DFT results

Within PW91, otavite (CdCO<sub>3</sub>) in R-3c is found to have an electron effective mass m* of 0.57 m₀.

ordered Ga<sub>0.75</sub>Al<sub>0.25</sub>P<sub>0.75</sub>As<sub>0.25</sub> in Cm was studied in PBE+D3(BJ), where its electron effective mass m* equals 0.12 m₀.

Within DFT-PBEsol, an isolated sheet of W<sub>2</sub>MoS<sub>6</sub> (biaxial in-plane strain ε = -0.5%) (remark: doubtful) is found to have an electron effective mass m* of 0.46 m₀.

Within DFT-PBEsol, ordered Ga<sub>1.5</sub>Al<sub>0.5</sub>O<sub>3</sub> in R3 (+2.4% uniaxial deformation along [11-20]) is found to have an electron effective mass m* of 0.27 m₀.

Within GFN1-xTB (tight binding), ordered MoS<sub>0.5</sub>Se<sub>1.5</sub> in P3m1 (+1.2% uniaxial deformation along [0001]) (remark: doubtful: it relaxed to a cell whose proportions differ from the given one's by over 8%) is found to have an electron effective mass m* of 0.89 m₀.

Within DFT (LDA), Ga<sub>2</sub>InN<sub>3</sub> in P-3m1 is found to have an electron effective mass m* of 0.22 m₀.

SnSi<sub>2</sub>O<sub>6</sub> in C222 was studied in DFT-PBE, where its electron effective mass m* equals 0.61 m₀.

BaTiO<sub>3</sub> in I4/m (+1% equibiaxial strain in (001)) was studied in DFT-PBE (remark: doubtful), where its electron effective mass m* equals 4.01 m₀. In the lab, unstrained BaTiO3 (phase not stated) shows an electron mass of 10 m_e (smallest effective mass, slightly oxygen-deficient).

LuCdAlC<sub>2</sub> in P-4m2 was studied in optB88-vdW, where its electron effective mass m* equals 0.25 m₀.

Within DFT-PBEsol, Cs<sub>2</sub>RbBiF<sub>6</sub> in Fm-3m is found to have an electron effective mass m* of 1.21 m₀.

LaBi<sub>2</sub>AlO<sub>6</sub> in Pmn2<sub>1</sub> was studied in DFT-r2SCAN, where its electron effective mass m* equals 0.89 m₀.

Within DFT-PBE, Sr2CaZr3O9 in P4/mmm (at 4.5 GPa) is found to have an electron effective mass m* of 0.48 m₀.